Calculated properties

[r2SCAN-D4//PBE0-D3(BJ)] gas-phase reaction Ti(MeCp)Br3 → Ti(MeCp)Br2 + Br: DH_298 (bond dissociation enthalpy) = 312.2 kJ mol⁻¹
[r2SCAN on r2SCAN+rVV10 geometries] Si3N4(0001) (β phase, NH2: 6.0 nm⁻², NH: 6.0 nm⁻²), N atom (in C10H24N3W; bonded to 2 C and W) of the adsorbed product of the step N-H* + W(NtBu)2(NMe2)2 → N-W(NtBu)2(NMe2)* + HNMe2, adsorption density 0.67 nm⁻² (remark: the product may have lower forms): Bader charge on N in the ground state = -1.25 e, Bader charge on N in the core-hole state, including the charge of the hole = -1.18 e, increase in the adsorbate's Bader electron population with the core hole (an overestimate of the charge transfer) = 0.18
[ωB97M-V//ωB97X-D3(BJ)] gaseous GaMe(NHtBu), name: (tert-butylamido)(methyl)gallium: proportion of Ga 4s character in the extra electron's orbital in the optimised anion structure = 33 %, proportion of Ga 4p character in the extra electron's orbital in the optimised anion structure = 32 %, proportion of C 2p character in the extra electron's orbital in the optimised anion structure = 15 %, proportion of H 1s character in the extra electron's orbital in the optimised anion structure = 5 %, fraction of the relaxed anion's excess-electron orbital outside the occupied free-atom shells = 6 %, root-mean-square (RMS) radius of the orbital occupied by the extra electron in the geometry-optimized anion = 2.1 Å
[LAK on r2SCAN geometries] amorphous GaZnO_x (Ga/Zn = 5/1), Ga atom (bonded to 4 O; 2.40 Å from the defect) at interstitial H (charge -1; as a hydroxyl; nearest metals Ga at 2.4 Å, Ga at 2.6 Å, Ga at 2.6 Å, Ga at 2.8 Å and Zn at 2.8 Å) (remark: such values missed their lab check; a learned potential made the glass; it may ionize in a larger cell; metals trap two of the electrons, and in HSE06 such forms are almost never as stable as charge +1; includes a lasting rearrangement of the glass): gallium-71 quadrupolar coupling C_Q = 7.9 MHz
[scalar-relativistic MP2] an isolated pair of neutral P and Kr atoms, lowest electronic state found, head-on collision, by centre-of-mass energy (remark: not checked against measurements): minimum interatomic separation R_min in a collision at 1000 eV = 0.518 Å, minimum interatomic separation R_min in a collision at 3000 eV = 0.3397 Å
[DLPNO-CCSD(T)/CBS//B3LYP-D4 plus ωB97M-V/SMD solvation] Ge–H bond breaking by F⁻ attack on GeH2(SiH3)-H in water (cluster model for SiGe), 3 additional explicit water molecules, 1 M etchant, direct pathway without adduct formation (remark: this method missed its lab check): ΔG(separated reactants → reactant complex) at 25 °C = 35.8 kJ mol⁻¹, relative Gibbs free energy of the TS for Ge–F formation, Ge–H cleavage and H transfer at 25 °C (separated reactants = 0) = 194.8 kJ mol⁻¹, relative Gibbs energy of the post-reaction complex (25 °C, separated reactants as zero) = 63.3 kJ mol⁻¹
[CCSD(T)//ωB97X-D3(BJ)] electron ionization of gaseous Al(SiH3)Cl with neutral loss of AlCl to leave SiH3⁺ and 2 free electrons (remark: not checked against measurements): thermochemical onset at 0 K = 9.07 eV
[PBE0-D3(BJ)//ωB97X-D3(BJ)] gas-phase H⁺ formation via e⁻ + CuH → Cu + H⁺ + 2e⁻ (remark: not checked against measurements): thermochemical onset at 0 K = 16.19 eV
[PBEsol on r2SCAN+rVV10 geometries] FE PbTiO3 (tetragonal, P4mm, (001) orientation) contacted on both sides by TiN(001) electrodes shorted together, 16 cation planes thick, ending in TiO2 below and PbO above, rock-salt TiN strained to fit the film, abrupt single-domain model (remark: not checked against measurements; the electrode is strained by up to 8.1%; sensitive to the k-mesh; carriers spilled into the film in r2SCAN+rVV10, so barriers and fields reflect a pinned band edge, not the interface): average electron barrier of the two contacts, poled up minus poled down = 0.08 eV
[r2SCAN+rVV10//rev-vdW-DF2] surface reaction cyclo[CH2CH2CH2CHCH]* → cyclo[CH2CH2CHCHCH]* + H* over the Al-terminated (100) plane of RuAl (remark: the same calculation in rev-vdW-DF2 missed its lab check): activation energy from the adsorbed reactant = 0.97 eV, ETS relative to the gas-phase reactant = 0.08 eV
[LAK on r2SCAN geometries] amorphous InGaO_x (In/Ga = 1/1), O atom (bonded to 3 Ga at 1.83 to 1.94 Å), pristine, quenched model 2 (remark: such values missed their lab check; a learned potential made the glass): C_Q(¹⁷O) = 5.15 MHz
[HSE06 on r2SCAN geometries] amorphous Ga-Zn oxide (Ga:Zn = 1:2), Zn atom (neighbours O at 1.91, 1.94, 1.96 and 2.00 Å; H at 1.98 Å; nearest metal Zn at 2.91 Å; 1.98 Å from the defect) at interstitial H (charge 0; as H on metal; nearest metals Zn at 1.8 Å, Zn at 1.8 Å, Zn at 2.0 Å, Zn at 2.6 Å and Ga at 2.8 Å) (remark: a learned potential made the glass; the structure isn't a minimum in HSE06; the isotropic part lacks core polarization; this form is never the stable one in HSE06): zinc-67 isotropic hyperfine constant = -33.3 MHz, principal ⁶⁷Zn hyperfine coupling constant of smallest magnitude = -23.3 MHz, ⁶⁷Zn HFC tensor principal value of intermediate magnitude = -37.4 MHz, largest-magnitude principal value of the ⁶⁷Zn hyperfine tensor = -39.3 MHz
[PBE0-D3(BJ) on r2SCAN+rVV10 geometries] amorphous-phase Si2N2O, reaction Si-N + HF → Si-F + H-N of one molecule with one Si-N bond, minimum over the sampled bonds of this type (remark: barely checked against measurements; a learned potential made the glass; probably about 0.2 eV too low, to judge by coupled cluster on molecules; the molecule may have easier ways to react; the attacked bond doesn't fully break): energy of the transition state with respect to the separated reactants (free molecule and glass) = 0.10 eV
[PBE0-D3(BJ)/SMD//B3LYP-D4 with no outer waters] reaction between neutral NH3 and the [Cu(NH3)(H2O)2]⁺ cation in water that yields [Cu(NH3)2]⁺ and releases 2 H2O (remark: the same calculation in ωB97M-V/SMD missed its lab check; the method's mean absolute error on like measurements is 8.8 log units): log stability constant (log₁₀ K) at 25 °C = 9.4
[transition-state theory on rev-vdW-DF2//r2SCAN+rVV10] amorphous SiO2 slab bearing 4.1 surface Si-CH3 groups per nm², MoOCl4 adsorbed, lateral cell area: 1.45 nm² (remark: not checked against measurements; one patch of a glass that a learned potential made; the slab may have a lower form): Arrhenius Ea for molecular desorption at 250 °C = 0.40 eV, log10 of the first-order rate constant for molecular desorption in s⁻¹ at 150 °C = 12.0, log10 of the first-order rate constant for molecular desorption in s⁻¹ at 250 °C = 13.0
[B2GP-PLYP-D3(BJ)//ωB97X-D3(BJ)] gas-phase dissociative ionization e⁻ + LaEtCl2 → LaEtCl + Cl⁺ + 2 e⁻ (remark: not checked against measurements): thermochemical onset at 0 K = 18.26 eV
[scalar-relativistic PBE0] isolated system of one neutral hydrogen atom and one neutral mercury atom, lowest electronic state obtained, classical binary collision, repulsive part of the potential only, energy in the centre-of-mass frame (remark: not checked against measurements): transport cross section at 100 eV = 1.23 Å², transport cross section at 300 eV = 0.613 Å², transport cross section at 1000 eV = 0.239 Å², transport cross section at 3000 eV = 0.0878 Å²
[r²SCAN] indium monoarsenide in F-43m, Shockley partial with its Burgers vector at 30° to the dislocation line, Burgers vector 1/6⟨112⟩, line along ⟨110⟩, glide plane (111), core structure: glide set, with its core atoms paired along the line, dipole array with cores 21 Å apart (remark: not checked against measurements; the cell has little or no gap, so it may not be converged): lower end of the bond-angle range at the In core = 89 °, θ_max at the In core = 128 °
[RPBE + a wind-force scattering model] elemental tantalum in Im-3m, vacancy-mediated jump of one Pd solute atom into an adjacent vacant Ta site, hop length 2.86 Å, hop vector (0.5, 0.5, 0.5) in units of the lattice vectors a, b, c (remark: the same calculation in r2SCAN missed its lab check; its sign is often wrong in transition metals): wind effective charge–resistivity product K for current along the hop direction (negative if the atom is pushed with the electrons) = 40 μΩ cm
[PBE0-D3(BJ) on r2SCAN+rVV10 geometries] BPSG with an atomic ratio B:P:Si = 3:2:14 (modeled as Si28B6P4O75), reaction P=O + NH3 → P(NH2)-OH of one molecule with one P=O bond, at one typical double bond, 1.45 Å long, between O bonded to 1 P in all and the attacked P, whose O ligands lie at 1.45, 1.56, 1.57 and 1.58 Å (remark: barely checked against measurements; the glass is a bond-switching model; probably about 0.2 eV too low, to judge by coupled cluster on molecules): energy of the transition state with respect to the separated reactants (free molecule and glass) = 1.34 eV, activation energy relative to the molecule's lowest-energy state next to the bond = 1.71 eV
[r2SCAN ΔSCF on r2SCAN+rVV10 geometries] Co(0001) (clean surface), surface Co atom (bonded to 9 Co, and to 2 C and Co of the adsorbate; 0.3 Å above the adsorbate-free surface's top heavy atom) beside reacted CoCp2 (split into C10H8Co (on Co) and 2 × H (on Co)), adsorption density 1.19 nm⁻² (remark: its lab check passed, but had no case like this; other products may be lower; about the mean of a spin-split line): ΔBE(Co 2p3/2) vs. the substrate peak = -0.20 eV, Co 2p3/2 initial-state shift vs. the substrate line = -0.18 eV, core-hole screening contribution to the Co 2p3/2 BE shift relative to the substrate signal = -0.02 eV
[a mean-field microkinetic model on rev-vdW-DF2 (worse than guessing on published processes)] thermal ALD of Ru on Ru(0001) using Ru3(CO)12 and N2H4, doses: 10 Pa for 2 s then 100 Pa for 10 s, with 5 s purges (remark: this model missed its lab check; the model has no sink for the precursor's carbon, so any that stays limits growth; unlimited, CVD-like growth from an endless supply of gas, with solid C favoured): net areal density of Ru atoms added per cycle at 300 °C = 160000 atoms/nm², net areal density of Ru atoms added per cycle at 400 °C = 140000 atoms/nm²
[B2GP-PLYP-D3(BJ)//ωB97X-D3(BJ)] gas-phase dissociative ionization e⁻ + Hf(OMe)4(OH2) → Hf(OMe)4⁺ + H2O + 2 e⁻ (remark: not checked against measurements): thermochemical onset at 0 K = 9.59 eV
[LAK on r2SCAN geometries] Ga2O3 with an amorphous structure, O atom (of a hydroxyl; neighbours Ga at 2.01 Å (which has 5 O), Ga at 2.07 Å (5 O); H at 0.974 Å; 0.97 Å from the defect) at interstitial H (charge +1; as a hydroxyl; nearest metals Ga at 2.5 Å, Ga at 2.6 Å, Ga at 2.6 Å, Ga at 3.2 Å and Ga at 3.3 Å) (remark: such values missed their lab check; a learned potential made the glass): C_Q(¹⁷O) = -5.97 MHz, quadrupolar asymmetry parameter ηQ = 0.20
[r²SCAN] the Σ3 (552)/(112)[1-10] asymmetric tilt grain boundary in fcc Ir: minimum Ir-Ir distance = 2.61 Å
[transition-state theory on rev-vdW-DF2//r2SCAN+rVV10] AlN(10-10) surface passivated with one fluorine atom on every top-layer aluminum and one hydrogen atom on every top-layer nitrogen, etch step *NH + HBr(g) → Br (on 1 Al) + *NH-H (HBr splitting its H-Br bond), periodic slab with a lateral area of 0.93 nm² (remark: not checked against measurements): common logarithm of the rate in s⁻¹ per empty site for crossing the barrier from the gas at 1 Torr and 25 °C = -29.7, common logarithm of the rate in s⁻¹ per empty site for crossing the barrier from the gas at 1 Torr and 250 °C = -16.0, common logarithm of the rate in s⁻¹ per empty site for crossing the barrier from the gas at 1 Torr and 600 °C = -8.7, log10 of the elementary-step rate constant in s⁻¹ from the adsorbed state at T = 25 °C = -26.1, log10 of the elementary-step rate constant in s⁻¹ from the adsorbed state at T = 250 °C = -10.1, log10 of the elementary-step rate constant in s⁻¹ from the adsorbed state at T = 600 °C = -1.6
[ωB97M-V//ωB97X-D3(BJ)] ion-pair production in the gas phase (e + SeHCl → SeH⁺ + Cl⁻ + e) (remark: not checked against measurements): thermochemical onset at 0 K = 8.68 eV
[ωB97X-D3(BJ)] gaseous Ru(C2H5)(SiH3)2Cp(CO): molecular dipole moment = 4.39 D
[r2SCAN+rVV10] slab model of the orthorhombic Pca21 HfO2 (011) surface (free-standing, 8 cation layers), P ∥ c, 3 HCl(ads) per face, 37 Å² cell (remark: not checked against measurements; it may have no barrier to the lower form; only metastable): mean bond length of Cl bound to 1 cation (at the polarization's negative face) = 2.50 Å, mean Bader charge of Cl bound to 1 cation (at the polarization's negative face) = -0.68 e, ⟨dM–Cl⟩ for μ_2-Cl at the negative polar surface = 2.66 Å, average Bader charge of Cl bonded to 2 cations at the negative polar face = -0.69 e, ⟨dM–O⟩ for μ_3-O at the negative polar surface = 2.04 Å, average Bader charge of O bonded to 3 cations at the negative polar face = -1.28 e
[r²SCAN] 2H-tungsten(IV) selenide, pair made of chlorine on the selenium site and hydrogen in an interstitial position, 2H polytype, experimental lattice constants, charge state 0 (remark: such values missed their lab check, which had only other elements): initial-state W 4f core-level binding-energy shift relative to the perfect crystal (single atom 2.5 Å from the defect center, lower value of the 2 inequivalent sites at that distance) = -0.64 eV, initial-state ΔEB(W 4f) w.r.t. perfect crystal (avg. of 2 atoms at r = 2.5 Å from defect center, higher-valued of 2 site types at this r) = 0.25 eV, initial-state chemical shift of the Se 3d binding energy with respect to the defect-free host, averaged over 3 atoms located 3.1 Å from the center of the defect = -0.04 eV, initial-state chemical shift of the Se 3d binding energy with respect to the defect-free host, averaged over 2 atoms located 3.3 Å from the center of the defect = 0.02 eV, initial-state chemical shift of the Se 3d binding energy with respect to the defect-free host, averaged over 2 atoms located 3.6 Å from the center of the defect = 0.05 eV, initial-state chemical shift of the Se 3d binding energy with respect to the defect-free host, averaged over 2 atoms located 3.9 Å from the center of the defect = -0.01 eV
[B3LYP-D4/C-PCM with no outer waters] Cr(NH3)(OH)(H2O)4²⁺ (aq), octahedral, S = 3/2: internuclear distance between the most positively charged H and the O bonded to it = 0.973 Å, zero-point energy correction = 401.2 kJ mol⁻¹, coordination number of the Cr center = 6
[HSE06] cubic yttrium sesquioxide, rhodium on the yttrium site, Wyckoff 8a site, 6-fold coordinated by O, mean neighbour distance 2.28 Å (remark: this charge state isn't settled): shortest Rh–O bond length, q = +1 = 2.06 Å, Rh displacement from the ideal lattice site, charge state +1 = 0.00 Å, shortest Rh–O bond length, q = -1 = 2.19 Å, Rh displacement from the ideal lattice site, charge state -1 = 0.00 Å, shortest Rh–O bond length, q = -2 = 2.48 Å, Rh displacement from the ideal lattice site, charge state -2 = 0.00 Å